Q: What does r2SCAN meta-GGA give for monoclinic VCrSi4 (P2)?
A: The net magnetic moment is 0.16 μB/atom.